Simulation summary

gaseous B(NHMe)3 (name: tris(methylamino)borane) was studied in ωB97M-V without VV10//ωB97X-D3(BJ), where its permanent dipole moment equals 0.54 D.